Calculations on Cd3Mg3S2Se4 (P3m1, trigonal) with r2SCAN+D3(BJ)-ATM yield a harmonic average of the effective mass of holes over crystal directions of 0.522 m0. Calculations on Cd5S2Se3 (R3m, rhombohedral) with HSE06 (remark: without LO-TO splitting) yield a highest optical phonon frequency at Γ of 290 cm⁻¹. Calculations on Na2Te5 (C2/m, monoclinic) with r²SCAN yield a heat of formation of -0.47 eV/atom. Calculations on Fe8Co2InSn (I4/mmm, tetragonal) with PBEsol (remark: without LO-TO splitting) yield a highest optical phonon frequency at Γ of 298 cm⁻¹.